MACE-MPA-0 (machine-learned potential) gives BaSc$_{2}$ZrO$_{6}$ in P2$_{1}$/c, #14 a lowest q = 0 optical phonon frequency ν$_{opt}$ (minus sign if imaginary) of -79.16 cm^-1.
GGA-PBE predicts that Sc$_{2}$YN$_{3}$ in Immm, #71 has a lowest q = 0 optical phonon frequency ν$_{opt}$ (minus sign if imaginary) of 112.5 cm^-1.